Calculated properties

[AM05] LaAgOS (P3m1): theoretical band gap Eg = 0.21 eV
[r²SCAN+D3(BJ)-ATM] ZrSn3S8 (R-3m): theoretical band gap Eg = 0.97 eV
[HSEsol] Ba2AsTaO6 (Fm-3m): theoretical band gap Eg = 3.24 eV
[HSEsol] ZnMoS (Pnma), with the lattice vectors of ZnBiS: theoretical band gap Eg = 0.51 eV